DFT results

Crystal  Space group  Case  Method  Remark  Result
monoclinic cesium rubidium lanthanum fluoride CsRb$_{2}$LaF$_{6}$  #12  -  DFT (PBEsol)  without LO-TO splitting  ω$_{max}$(Γ) 424 cm-1
monoclinic mercury zinc sulfide Hg$_{3}$Zn$_{5}$S$_{8}$  #6  indium incorporated on the zinc sublattice (In$_\text{Zn}$) (site 4 of 5), 1/10 substitution  DFT (r2SCAN)  -  a 6.939 angstrom; cell parameter along the b axis 3.949 angstrom; cell parameter along the c axis 13.10 angstrom; average distance from the dopant site to its 4 nearest neighbors 2.515 angstrom; relative change in volume per atom 2.916 %
monoclinic InGaAl4Se6  Cm  -  DFT (PBEsol)  doubtful: it includes the strain energy of another functional's geometry  enthalpy of formation -0.6 eV atom⁻¹
(100) tetragonal CdSSe$_{2}$Zn$_{2}$ surface  #119  4.0 Å slab  DFT-LDA  -  ionisation energy 5.7 eV
tetragonal GeTeU  #139  -  DFT-LDA  -  magnetic moment per atom 0.6 Bohr magnetons per atom
antiperovskite CFe$_{3}$Zn  -  gallium incorporated on the zinc sublattice (Ga$_\text{Zn}$), 1/8 substitution  DFT (PBEsol)  -  DOS within ~0.4 eV of E$_{F}$ 0.841 states/eV per atom; spin polarization near E$_{F}$ -44.33 %; net spin magnetisation per cell 31.11 Bohr magnetons; max. atomic spin moment m$_{s}$ 1.341 Bohr magnetons
(100) tetragonal tin mercury sulfide Sn$_{2}$HgS$_{3}$ surface  #139  3.9 Å slab  r²SCAN+SOC  -  EA 4.0 eV
tetragonal Sc-Zr-Co compound ScZr$_{4}$Co$_{5}$  #123  -  DFT (PBEsol)  -  enthalpy of formation -0.3 eV atom⁻¹